According to r2SCAN on HSE06 geometries, N_{O}-N_{O} in magnesium oxide (charge -1, spin 1/2, about D2h symmetry, nucleus: O with 6 Mg at 2.07 to 2.11 Å, 3.02 Å from the atom with the most spin, mean of 4 alike) has a quadrupole coupling eQVzz/h of ¹⁷O of 0.43 MHz and a net spin on the atom (in its Voronoi cell) of -0.001 electrons. At the PBEsol on HSE06 geometries level, Y_{Ti}-Al_{Ti} in anatase titanium dioxide (I41/amd) (charge -1, spin 1/2, about Cs symmetry, nucleus: O with 3 Ti at 1.92 to 2.00 Å, 2.69 Å from the atom with the most spin, mean of 2 alike) (remark: this charge is never the stable one; the sign means little, as η is near 1) shows a quadrupole coupling eQVzz/h of ¹⁷O of -1.05 MHz. At the r2SCAN on HSE06 geometries level, Li_{i}-Y_{Hf} in monoclinic hafnium oxide (charge +1, spin 1/2, about C1 symmetry, nucleus: O with 2 Hf at 2.01 to 2.09 Å and 1 Y at 2.16 Å, 2.9 Å from the atom with the most spin) (remark: a lower, rearranged state exists) shows a quadrupole coupling eQVzz/h of ¹⁷O of 1.57 MHz and a net spin on the atom (in its Voronoi cell) of 0.041 electrons. According to r2SCAN on HSE06 geometries, Mn on Zr's site in monoclinic ZrO2 (P21/c) (charge -2, spin 5/2, about C1 symmetry, nucleus: O with 2 Zr at 1.97 to 2.08 Å and 1 Mn at 2.09 Å, 2.09 Å from the atom with the most spin) has a quadrupole coupling eQVzz/h of ¹⁷O of 0.31 MHz and a net spin on the atom (in its Voronoi cell) of 0.055 electrons. At the PBEsol on HSE06 geometries level, a Cd_{Si} center in alpha-quartz silica (charge -1, spin 1/2, about C1 symmetry, nucleus: O with 1 Si at 1.57 Å and 1 Cd at 2.05 Å, 2.97 Å from the atom with the most spin) (remark: the sign means little, as η is near 1) shows a quadrupole coupling eQVzz/h of ¹⁷O of 0.60 MHz. At the r2SCAN on HSE06 geometries level, a Li_{Al} center in α-alumina (R-3c) (charge -1, spin 1/2, about C1 symmetry, nucleus: O with 3 Al at 1.79 to 1.90 Å and 1 Li at 1.90 Å, 2.95 Å from the atom with the most spin) shows a quadrupole coupling eQVzz/h of ¹⁷O of 2.81 MHz and a net spin on the atom (in its Voronoi cell) of 0.030 electrons. At the r2SCAN on HSE06 geometries level, a Fe_{La} center in hexagonal lanthanum oxide (charge +1, spin 3, about Cs symmetry, nucleus: O with 1 Fe at 1.91 Å and 3 La at 2.50 to 2.62 Å, 1.91 Å from the atom with the most spin) shows a quadrupole coupling eQVzz/h of ¹⁷O of -1.63 MHz and a net spin on the atom (in its Voronoi cell) of 0.207 electrons. According to r2SCAN on HSE06 geometries, Si_{Hf}-F_{O} in HZO (Pc) (polar orthorhombic phase, Hf and Zr in alternate (001) planes, charge 0, spin 1/2, on the O site with 2 Hf and 1 Zr at a mean 2.11 Å, about C1 symmetry, nucleus: O with 1 Si at 1.68 Å, 1 Hf at 2.17 Å and 1 Zr at 2.37 Å, 1.68 Å from the atom with the most spin) (remark: this charge is never the stable one) has a quadrupole coupling eQVzz/h of ¹⁷O of -3.63 MHz and a net spin on the atom (in its Voronoi cell) of 0.068 electrons. According to r2SCAN on HSE06 geometries, Mg_{Ga}-Al_{Ga} in β-gallium oxide (charge +1, spin 1, on the Ga site with 6 O at a mean 2.00 Å and the Ga site with 6 O at a mean 2.00 Å, about C1 symmetry, nucleus: O with 2 Ga at 1.92 to 2.11 Å and 1 Mg at 2.14 Å, with the most spin) has a quadrupole coupling eQVzz/h of ¹⁷O of -11.5 MHz and a net spin on the atom (in its Voronoi cell) of 0.757 electrons. At the HSE06 hybrid DFT level, V_{Zn}-Ag_{Zn} in zinc oxide (charge 0, spin 1/2, about Cs symmetry, nucleus: O with 4 Zn at 1.98 Å, 2.98 Å from the atom with the most spin) (remark: the sign means little, as η is near 1) shows a quadrupole coupling eQVzz/h of ¹⁷O of -0.45 MHz and a field-gradient asymmetry η of 0.98. At the r2SCAN on HSE06 geometries level, V_{O}-F_{O} in tetragonal germanium dioxide (charge 0, spin 1/2, about C2v symmetry, nucleus: O with 3 Ge at 1.85 to 1.87 Å, 1.87 Å from the atom with the most spin, mean of 2 alike) shows a quadrupole coupling eQVzz/h of ¹⁷O of 7.25 MHz and a net spin on the atom (in its Voronoi cell) of 0.051 electrons.